First-principles data

We ran transition-state theory on optB88-vdW//r2SCAN+rVV10 on the reaction Mo(PhEt)2 → C16H19Mo* + H* (by C-H scission; Mo(PhEt)2 = bis(ethylbenzene)molybdenum) at a full inhibitor layer of butanethiol (bound by BuSH → C4H9* + S* + ½ H2; 2.7 per nm²) on bare (110) face of tungsten (1.48 nm² cell, gas at 10 Pa) (remark: not checked against measurements; a structure isn't fully relaxed; an unconfirmed saddle; the inhibitors move aside, over an unknown barrier; with estimated vibrations) and found that its lg of the reactive collision probability at the surface at 250 °C is -6.2.

We ran transition-state theory with Eckart tunneling on ωB97M-V//ωB97X-D3(BJ) on the gas-phase reaction SiCl(CH3)3 + C6H5OH → Si(CH3)3(OC6H5) + HCl (second reactant: a molecular model of a phenolic hydroxyl; surface modeled: an oxidised carbon mask, or a resist) (remark: not checked against measurements) and found that its decadic logarithm of the fraction of reactive collisions in the infinite-pressure limit at 100 °C is -21.1, its decadic logarithm of the fraction of reactive collisions in the infinite-pressure limit at 200 °C is -18.0, its decadic logarithm of the fraction of reactive collisions in the infinite-pressure limit at 300 °C is -16.0 and its decadic logarithm of the fraction of reactive collisions in the infinite-pressure limit at 400 °C is -14.6.

When the gas-phase reaction Ru(chd)(CO)2 + SiH3NHSiH3 → RuH(N(SiH3)2)(chd)(CO)2 (second reactant: a molecular model of an imide bridge; surface modeled: silicon nitride; chd: 1,3-cyclohexadiene) is calculated with transition-state theory with Eckart tunneling on ωB97M-V//ωB97X-D3(BJ) (remark: not checked against measurements; part of the path wasn't followed, so the barrier may be higher), the decadic logarithm of the fraction of reactive collisions in the infinite-pressure limit at 100 °C is -14.5, the decadic logarithm of the fraction of reactive collisions in the infinite-pressure limit at 200 °C is -13.0, the decadic logarithm of the fraction of reactive collisions in the infinite-pressure limit at 300 °C is -11.9 and the decadic logarithm of the fraction of reactive collisions in the infinite-pressure limit at 400 °C is -11.1.

We ran transition-state theory on optB88-vdW//r2SCAN+rVV10 on the reaction Mo(PhEt)2 → C16H19Mo* + H* (by C-H scission, on the surface's metal atoms; Mo(PhEt)2 = bis(ethylbenzene)molybdenum) at a full inhibitor layer of aniline (bound by aniline → C6H6N* + ½ H2; 4.5 per nm²), less one molecule per cell, on bare TiN(100) surface (1.78 nm² cell, gas at 10 Pa) (remark: not checked against measurements; a structure isn't fully relaxed; other bonds change too; with estimated vibrations) and found that its lg of the reactive collision probability at the surface at 250 °C is -11.5.

When the gas-phase reaction Si(OCH3)3(CH2CH2CH3) + Si(OH)3(Si(OH)3) → Si(OCH3)2(Si(OH)3)(CH2CH2CH3) + Si(OH)3(OCH3) (second reactant: a molecular model of an oxygen vacancy, which is an Si-Si bond; surface modeled: silica) is calculated with transition-state theory with Eckart tunneling on ωB97M-V//ωB97X-D3(BJ) (remark: not checked against measurements), the decadic logarithm of the fraction of reactive collisions in the infinite-pressure limit at 100 °C is -26.0, the decadic logarithm of the fraction of reactive collisions in the infinite-pressure limit at 200 °C is -22.5, the decadic logarithm of the fraction of reactive collisions in the infinite-pressure limit at 300 °C is -20.2 and the decadic logarithm of the fraction of reactive collisions in the infinite-pressure limit at 400 °C is -18.5.

We ran transition-state theory with Eckart tunneling on ωB97M-V//ωB97X-D3(BJ) on the gas-phase silylation WO2Cl2 + SiH4 → WO2(SiH3)Cl + HCl (remark: not checked against measurements) and found that its decadic logarithm of the fraction of reactive collisions in the infinite-pressure limit at 100 °C is -28.0, its decadic logarithm of the fraction of reactive collisions in the infinite-pressure limit at 200 °C is -22.8, its decadic logarithm of the fraction of reactive collisions in the infinite-pressure limit at 300 °C is -19.4 and its decadic logarithm of the fraction of reactive collisions in the infinite-pressure limit at 400 °C is -16.9.

We ran transition-state theory on rev-vdW-DF2//r2SCAN+rVV10 on the reaction MoO2Cl2 → MoO2Cl* + Cl* at a full inhibitor layer of bis(dimethylamino)dimethylsilane (bound by SiMe2(NMe2)2 → SiC6H17N2* + ½ H2; 2.0 per nm²), less one molecule per cell, on bare (110) face of molybdenum (1.54 nm² cell, gas at 10 Pa) (remark: not checked against measurements; an upper limit; with estimated vibrations) and found that its lg of the reactive collision probability at the surface at 400 °C is 0.0.

We ran transition-state theory with Eckart tunneling on ωB97M-V//ωB97X-D3(BJ) on the oxidative addition Pt(CH3)2(CO)(g) + Si2H6(g) → Pt(SiH3)2(CH3)2(CO)(g) (remark: this method missed its lab check on rates; overstated, as the saddle lies below the reactants; may be far slower at low pressure) and found that its decadic logarithm of the fraction of reactive collisions in the infinite-pressure limit at 100 °C is 0.0, its decadic logarithm of the fraction of reactive collisions in the infinite-pressure limit at 200 °C is -0.6, its decadic logarithm of the fraction of reactive collisions in the infinite-pressure limit at 300 °C is -1.3 and its decadic logarithm of the fraction of reactive collisions in the infinite-pressure limit at 400 °C is -1.9.

When the gas-phase reaction Si(CH3)2(N(CH3)2)2 + cyclo[OSiH2OSiH2] → Si(CH3)2(N(CH3)2)(OSiH2OSiH2N(CH3)2) (second reactant: a molecular model of a siloxane ring of two Si; surface modeled: silica) is calculated with transition-state theory with Eckart tunneling on ωB97M-V//ωB97X-D3(BJ) (remark: not checked against measurements; overstated, as the saddle lies below the reactants), the decadic logarithm of the fraction of reactive collisions in the infinite-pressure limit at 100 °C is -8.3, the decadic logarithm of the fraction of reactive collisions in the infinite-pressure limit at 200 °C is -8.0, the decadic logarithm of the fraction of reactive collisions in the infinite-pressure limit at 300 °C is -7.8 and the decadic logarithm of the fraction of reactive collisions in the infinite-pressure limit at 400 °C is -7.6.

When the reaction O-H* + Si(nPr)(OMe)3 → O-Si(nPr)(OMe)2* + MeOH (Si(nPr)(OMe)3 = trimethoxy(propyl)silane) on amorphous WO3 with 4.1 OH per nm² (a model of tungsten's native oxide) (1.46 nm² cell, gas at 10 Pa) is calculated with transition-state theory on ωB97M-V//r2SCAN+rVV10 (remark: r2SCAN+rVV10 missed its lab check on sticking probabilities; a higher saddle may lie on the way; an upper limit; no saddle was found; one patch of a glass that a learned potential made), the lg of the reactive collision probability at the surface at 250 °C is 0.0.

We ran transition-state theory with Eckart tunneling on ωB97M-V//ωB97X-D3(BJ) on the gas-phase reaction HCl + cyclo[OSiH2OSiH2] → HOSiH2OSiH2Cl (second reactant: a molecular model of a siloxane ring of two Si; surface modeled: silica) (remark: not checked against measurements; part of the path wasn't followed, so the barrier may be higher) and found that its decadic logarithm of the fraction of reactive collisions in the infinite-pressure limit at 100 °C is -8.8, its decadic logarithm of the fraction of reactive collisions in the infinite-pressure limit at 200 °C is -7.7, its decadic logarithm of the fraction of reactive collisions in the infinite-pressure limit at 300 °C is -6.9 and its decadic logarithm of the fraction of reactive collisions in the infinite-pressure limit at 400 °C is -6.4.

When the gas-phase protolysis Pt(acac)2 + N2H4 → Pt(NH2NH)(acac) + Hacac (Hacac: acetylacetone (enol), acac: acetylacetonate) is calculated with transition-state theory with Eckart tunneling on ωB97M-V//ωB97X-D3(BJ) (remark: this method missed its lab check on rates), the decadic logarithm of the fraction of reactive collisions in the infinite-pressure limit at 100 °C is -15.5, the decadic logarithm of the fraction of reactive collisions in the infinite-pressure limit at 200 °C is -13.3, the decadic logarithm of the fraction of reactive collisions in the infinite-pressure limit at 300 °C is -11.8 and the decadic logarithm of the fraction of reactive collisions in the infinite-pressure limit at 400 °C is -10.7.

When the oxidative addition Ni(CO)3(g) + CH4(g) → NiH(CH3)(CO)3(g) is calculated with transition-state theory with Eckart tunneling on ωB97M-V//ωB97X-D3(BJ) (remark: this method missed its lab check on rates; a far lower saddle may exist; may be far slower at low pressure), the decadic logarithm of the fraction of reactive collisions in the infinite-pressure limit at 100 °C is -35.4, the decadic logarithm of the fraction of reactive collisions in the infinite-pressure limit at 200 °C is -28.7, the decadic logarithm of the fraction of reactive collisions in the infinite-pressure limit at 300 °C is -24.3 and the decadic logarithm of the fraction of reactive collisions in the infinite-pressure limit at 400 °C is -21.1.

We ran transition-state theory on HSE06-D3(BJ)//r2SCAN+rVV10 on the reaction O-H* + Hf(NMe2)4 → O-Hf(NMe2)3* + HNMe2 (with further changes of bonds; Hf(NMe2)4 = tetrakis(dimethylamido)hafnium) on amorphous Si2N2O with 1.7 NH2, 3.4 OH and 3.4 NH per nm² (1.18 nm² cell, gas at 10 Pa) (remark: r2SCAN+rVV10 missed its lab check on sticking probabilities; its edge-sharing tetrahedra may be unusually reactive; one patch of a glass that a learned potential made; the slab has a lower form; with estimated vibrations) and found that its lg of the reactive collision probability at the surface at 250 °C is -1.5.

We ran transition-state theory on r2SCAN+rVV10 on the reaction [C5H7O2]* + Ru(PhEt)(Et-chd) → [C5H7O2]Ru(PhEt)* + Et-chd (Ru(PhEt)(Et-chd) = (1-ethyl-1,4-cyclohexadiene)(ethylbenzene)ruthenium) at a full inhibitor layer of acetylacetone (enol) (bound by Hacac + NH2* → C5H7O2* + NH3; 3.4 per nm²), less one molecule per cell, on amorphous Si3N4 with 4.3 NH2 and 4.3 NH per 100 Å² of surface (1.16 nm² cell, gas at 10 Pa) (remark: not checked against measurements; its edge-sharing tetrahedra may be unusually reactive; no saddle was found; one patch of a glass that a learned potential made; the products lie above the transition state; the slab has a lower form; with estimated vibrations) and found that its lg of the reactive collision probability at the surface at 250 °C is -20.1.

We ran transition-state theory with Eckart tunneling on ωB97M-V//ωB97X-D3(BJ) on the gas-phase addition MoO2I2 + H2O → MoO(OH)2I2 (remark: not checked against measurements; may be far slower at low pressure) and found that its decadic logarithm of the fraction of reactive collisions in the infinite-pressure limit at 100 °C is -15.1, its decadic logarithm of the fraction of reactive collisions in the infinite-pressure limit at 200 °C is -13.0, its decadic logarithm of the fraction of reactive collisions in the infinite-pressure limit at 300 °C is -11.6 and its decadic logarithm of the fraction of reactive collisions in the infinite-pressure limit at 400 °C is -10.5.

When the gas-phase reaction Al(CH3)3 + Si(OH)(OSiH3)3 → Al(CH3)2(OH) + Si(CH3)(OSiH3)3 (second reactant: a molecular model of a lone silanol; surface modeled: silica) is calculated with transition-state theory with Eckart tunneling on ωB97M-V//ωB97X-D3(BJ) (remark: not checked against measurements), the decadic logarithm of the fraction of reactive collisions in the infinite-pressure limit at 100 °C is -10.3, the decadic logarithm of the fraction of reactive collisions in the infinite-pressure limit at 200 °C is -9.7, the decadic logarithm of the fraction of reactive collisions in the infinite-pressure limit at 300 °C is -9.2 and the decadic logarithm of the fraction of reactive collisions in the infinite-pressure limit at 400 °C is -8.9.

When the gas-phase abstraction Ru(dmbd)(CO)3 + CH3 → Ru(CH3C(CH2)C(CH2)CH2)(CO)3 + CH4 (dmbd: 2,3-dimethylbutadiene) is calculated with transition-state theory with Eckart tunneling on ωB97M-V//ωB97X-D3(BJ) (remark: not checked against measurements), the decadic logarithm of the fraction of reactive collisions in the infinite-pressure limit at 100 °C is -9.5, the decadic logarithm of the fraction of reactive collisions in the infinite-pressure limit at 200 °C is -8.6, the decadic logarithm of the fraction of reactive collisions in the infinite-pressure limit at 300 °C is -7.9 and the decadic logarithm of the fraction of reactive collisions in the infinite-pressure limit at 400 °C is -7.4.

When the reaction [C2H5O]* + MoO2Cl2 → Cl* + [C2H5O]MoO2Cl at a full inhibitor layer of ethanol (bound by EtOH + OH* → C2H5O* + H2O; 4.7 per nm²), less one molecule per cell, on a-Ta2O5 with a surface OH coverage of 4.7 per nm² (1.27 nm² cell, gas at 10 Pa) is calculated with transition-state theory on r2SCAN+rVV10 (remark: not checked against measurements; no saddle was found; one patch of a glass that a learned potential made; the products lie above the transition state; the slab has a lower form; with estimated vibrations), the lg of the reactive collision probability at the surface at 400 °C is -0.4.

When the homogeneous gas-phase protolytic reaction between SiBr4 and HI producing SiBr3I and HBr is calculated with transition-state theory with Eckart tunneling on ωB97M-V//ωB97X-D3(BJ) (remark: this method missed its lab check on rates), the decadic logarithm of the fraction of reactive collisions in the infinite-pressure limit at 100 °C is -29.0, the decadic logarithm of the fraction of reactive collisions in the infinite-pressure limit at 200 °C is -23.5, the decadic logarithm of the fraction of reactive collisions in the infinite-pressure limit at 300 °C is -20.0 and the decadic logarithm of the fraction of reactive collisions in the infinite-pressure limit at 400 °C is -17.4.

When the gas-phase reaction Al(CH3)3 + Si(OOH)(OSiH3)3 → Al(OOSi(OSiH3)3)(CH3)2 + CH4 (second reactant: a molecular model of a hydroperoxide; surface modeled: silica) is calculated with transition-state theory with Eckart tunneling on ωB97M-V//ωB97X-D3(BJ) (remark: not checked against measurements; another of the model's groups binds in the highest saddle, which may lie too low; overstated, as the saddle lies below the reactants), the decadic logarithm of the fraction of reactive collisions in the infinite-pressure limit at 100 °C is -1.9, the decadic logarithm of the fraction of reactive collisions in the infinite-pressure limit at 200 °C is -3.0, the decadic logarithm of the fraction of reactive collisions in the infinite-pressure limit at 300 °C is -3.7 and the decadic logarithm of the fraction of reactive collisions in the infinite-pressure limit at 400 °C is -4.2.

We ran transition-state theory with Eckart tunneling on ωB97M-V//ωB97X-D3(BJ) on the exchange reaction TiI4(g) + BCl3(g) → TiClI3(g) + BCl2I(g) (remark: not checked against measurements) and found that its decadic logarithm of the fraction of reactive collisions in the infinite-pressure limit at 100 °C is -12.4, its decadic logarithm of the fraction of reactive collisions in the infinite-pressure limit at 200 °C is -10.8, its decadic logarithm of the fraction of reactive collisions in the infinite-pressure limit at 300 °C is -9.7 and its decadic logarithm of the fraction of reactive collisions in the infinite-pressure limit at 400 °C is -8.9.

We ran transition-state theory with Eckart tunneling on ωB97M-V//ωB97X-D3(BJ) on the exchange reaction BCl3(g) + Zn(C2H5)2(g) → BCl2CH2CH3(g) + Zn(C2H5)Cl(g) (remark: not checked against measurements) and found that its decadic logarithm of the fraction of reactive collisions in the infinite-pressure limit at 100 °C is -7.9, its decadic logarithm of the fraction of reactive collisions in the infinite-pressure limit at 200 °C is -7.4, its decadic logarithm of the fraction of reactive collisions in the infinite-pressure limit at 300 °C is -7.1 and its decadic logarithm of the fraction of reactive collisions in the infinite-pressure limit at 400 °C is -6.8.

We ran transition-state theory with Eckart tunneling on ωB97M-V//ωB97X-D3(BJ) on the gas-phase ligand exchange SiCl4 + Al(N(CH3)2)3 → SiCl3N(CH3)2 + Al(N(CH3)2)2Cl (remark: not checked against measurements) and found that its decadic logarithm of the fraction of reactive collisions in the infinite-pressure limit at 100 °C is -6.9, its decadic logarithm of the fraction of reactive collisions in the infinite-pressure limit at 200 °C is -6.7, its decadic logarithm of the fraction of reactive collisions in the infinite-pressure limit at 300 °C is -6.6 and its decadic logarithm of the fraction of reactive collisions in the infinite-pressure limit at 400 °C is -6.4.

We ran transition-state theory with Eckart tunneling on ωB97M-V//ωB97X-D3(BJ) on the homogeneous gas-phase silylation step MoBr4 + SiH4 → Mo(SiH3)Br3 + HBr (remark: not checked against measurements) and found that its decadic logarithm of the fraction of reactive collisions in the infinite-pressure limit at 100 °C is -21.7, its decadic logarithm of the fraction of reactive collisions in the infinite-pressure limit at 200 °C is -17.7, its decadic logarithm of the fraction of reactive collisions in the infinite-pressure limit at 300 °C is -15.1 and its decadic logarithm of the fraction of reactive collisions in the infinite-pressure limit at 400 °C is -13.2.

We ran transition-state theory with Eckart tunneling on ωB97M-V//ωB97X-D3(BJ) on the abstraction reaction InCl3 + CH3 → InCl2 + CH3Cl in the gas phase and found that its decadic logarithm of the fraction of reactive collisions in the infinite-pressure limit at 100 °C is -11.0, its decadic logarithm of the fraction of reactive collisions in the infinite-pressure limit at 200 °C is -9.2, its decadic logarithm of the fraction of reactive collisions in the infinite-pressure limit at 300 °C is -8.1 and its decadic logarithm of the fraction of reactive collisions in the infinite-pressure limit at 400 °C is -7.2.

When the gas-phase ligand exchange MoO2(acac)2 + Si2H6 → MoH(O)2(acac) + CH3C(O)CHC(CH3)OSiH2SiH3 (acac: acetylacetonate) is calculated with transition-state theory with Eckart tunneling on ωB97M-V//ωB97X-D3(BJ) (remark: not checked against measurements; part of the path wasn't followed, so the barrier may be higher), the decadic logarithm of the fraction of reactive collisions in the infinite-pressure limit at 100 °C is -24.2, the decadic logarithm of the fraction of reactive collisions in the infinite-pressure limit at 200 °C is -20.3, the decadic logarithm of the fraction of reactive collisions in the infinite-pressure limit at 300 °C is -17.8 and the decadic logarithm of the fraction of reactive collisions in the infinite-pressure limit at 400 °C is -16.0.

When the addition MoO2I2(g) + Si2H6(g) → MoO(SiH3O)(SiH3)I2(g) is calculated with transition-state theory with Eckart tunneling on ωB97M-V//ωB97X-D3(BJ) (remark: not checked against measurements; may be far slower at low pressure), the decadic logarithm of the fraction of reactive collisions in the infinite-pressure limit at 100 °C is -23.4, the decadic logarithm of the fraction of reactive collisions in the infinite-pressure limit at 200 °C is -19.6, the decadic logarithm of the fraction of reactive collisions in the infinite-pressure limit at 300 °C is -17.2 and the decadic logarithm of the fraction of reactive collisions in the infinite-pressure limit at 400 °C is -15.4.

When the homogeneous gas-phase protolytic reaction between MoO2F2 and N2H4 producing MoO2(NH2NH)F and HF is calculated with transition-state theory with Eckart tunneling on ωB97M-V//ωB97X-D3(BJ) (remark: this method missed its lab check on rates), the decadic logarithm of the fraction of reactive collisions in the infinite-pressure limit at 100 °C is -7.0, the decadic logarithm of the fraction of reactive collisions in the infinite-pressure limit at 200 °C is -6.7, the decadic logarithm of the fraction of reactive collisions in the infinite-pressure limit at 300 °C is -6.4 and the decadic logarithm of the fraction of reactive collisions in the infinite-pressure limit at 400 °C is -6.2.

We ran transition-state theory with Eckart tunneling on ωB97M-V//ωB97X-D3(BJ) on the gas-phase reaction Si(CH3)3(N(CH3)2) + Si(OH)(NH2)3 → Si(CH3)3(OSi(NH2)3) + HN(CH3)2 (second reactant: a molecular model of a silanol on nitride; surface modeled: silicon nitride) (remark: not checked against measurements) and found that its decadic logarithm of the fraction of reactive collisions in the infinite-pressure limit at 100 °C is -15.3, its decadic logarithm of the fraction of reactive collisions in the infinite-pressure limit at 200 °C is -13.8, its decadic logarithm of the fraction of reactive collisions in the infinite-pressure limit at 300 °C is -12.8 and its decadic logarithm of the fraction of reactive collisions in the infinite-pressure limit at 400 °C is -12.0.

When the reaction OH* + aniline → NHPh* + H2O on OH-terminated wurtzite ZnO(0001) with a bridging hydroxyl density of 5.6 nm⁻² (1.08 nm² cell, gas at 10 Pa) is calculated with transition-state theory on rev-vdW-DF2//r2SCAN+rVV10 (remark: this method missed its lab check on sticking probabilities; no saddle was found; the polar slab has an unscreened field), the lg of the reactive collision probability at the surface at 250 °C is -1.0.

We ran transition-state theory with Eckart tunneling on ωB97M-V//ωB97X-D3(BJ) on the gas-phase reaction Ru(C2H5)Cp(CO) + Si(OH)2(OSiH3)2 → RuH(OSi(OH)(OSiH3)2)(C2H5)Cp(CO) (second reactant: a molecular model of a geminal silanol; surface modeled: silica) (remark: not checked against measurements) and found that its decadic logarithm of the fraction of reactive collisions in the infinite-pressure limit at 100 °C is -16.8, its decadic logarithm of the fraction of reactive collisions in the infinite-pressure limit at 200 °C is -14.9, its decadic logarithm of the fraction of reactive collisions in the infinite-pressure limit at 300 °C is -13.7 and its decadic logarithm of the fraction of reactive collisions in the infinite-pressure limit at 400 °C is -12.8.